{"compound": "Cs2MoOBr5", "space_group": "I4mm", "method": "AM05", "magnetization M [Bohr magnetons per atom]": 0.11}
{"compound": "LiOsF6", "space_group": "P312", "method": "GAM", "magnetization M [Bohr magnetons per atom]": 0.38}
{"compound": "Er2BiN2", "space_group": "I4/mmm", "method": "MGGAC", "magnetization M [Bohr magnetons per atom]": 1.19}
{"compound": "VPdPt2", "space_group": "P4/mmm", "method": "PBEsol", "magnetization M [Bohr magnetons per atom]": 0.30}
{"compound": "LaPdMnGe2", "space_group": "I-4m2", "system": "+1% biaxial strain in the (110) plane", "method": "LDA", "magnetization M [Bohr magnetons per atom]": 0.74}
{"compound": "CdCoNiPb", "space_group": "F-43m", "system": "on the lattice of CdRhNiPb", "method": "LAK", "magnetization M [Bohr magnetons per atom]": 0.45}
{"compound": "Zr2Ta2CoIrSi4", "space_group": "C222", "method": "HSE12s", "magnetization M [Bohr magnetons per atom]": 0.34}
{"compound": "RuCo2GeSi2", "space_group": "P4mm", "method": "HISS", "magnetization M [Bohr magnetons per atom]": 0.33}
{"compound": "PtPdNi4", "space_group": "F-43m", "system": "on the lattice of MnPdNi4", "method": "PBEsol+SOC", "magnetization M [Bohr magnetons per atom]": 0.48}
{"compound": "ScMnNiPt", "space_group": "F-43m", "method": "PBEsol", "magnetization M [Bohr magnetons per atom]": 1.11}
{"compound": "VGeO4", "space_group": "I-4", "system": "-3% uniaxial strain along [001]", "method": "HSE06", "magnetization M [Bohr magnetons per atom]": 0.17}
{"compound": "hexagonal close-packed Ni", "experiment": "Ni (fcc, Fm-3m): saturation moment per atom = 0.61 μB", "method": "PBEsol", "magnetization M [Bohr magnetons per atom]": 0.62}
{"compound": "Sm2ZnAl", "space_group": "P4/mmm", "method": "HSE06", "magnetization M [Bohr magnetons per atom]": 2.74}
{"compound": "LaRhCo2", "space_group": "R-3m", "method": "optB86b-vdW", "magnetization M [Bohr magnetons per atom]": 0.52}
{"compound": "gamma′-Co4N", "system": "-1.5% biaxial strain in the (111) plane", "method": "r2SCAN", "magnetization M [Bohr magnetons per atom]": 1.34}
{"compound": "HfMnAu4", "space_group": "C2/m", "system": "+4.5% shear strain between [010] and [100]", "method": "LDA", "magnetization M [Bohr magnetons per atom]": 0.69}
{"compound": "NaErO2", "space_group": "I41/amd", "method": "HSE06", "magnetization M [Bohr magnetons per atom]": 0.75}
{"compound": "CoNi2Ag", "space_group": "R-3m", "method": "r²SCAN+rVV10", "magnetization M [Bohr magnetons per atom]": 0.82}
{"compound": "Nb3Co2In3", "space_group": "P-62m", "method": "PBEsol+SOC", "magnetization M [Bohr magnetons per atom]": 0.25}
{"compound": "MnTiF6", "space_group": "Fm-3m", "method": "MS-B86bl", "magnetization M [Bohr magnetons per atom]": 0.62}
{"compound": "Hf2TiMnAl3", "space_group": "P6mm", "method": "PBEsol+SOC", "remark": "doubtful", "magnetization M [Bohr magnetons per atom]": 0.25}
{"compound": "MoN2F4", "space_group": "P-1", "method": "HISS", "magnetization M [Bohr magnetons per atom]": 0.29}
{"compound": "1T-VS2", "space_group": "P-3m1", "system": "+3.38% shear strain between [11-20] and [0001]", "method": "optB86b-vdW", "magnetization M [Bohr magnetons per atom]": 0.19}
{"compound": "IrCo2Al2Ga", "space_group": "I4/mmm", "method": "LDA", "magnetization M [Bohr magnetons per atom]": 0.00}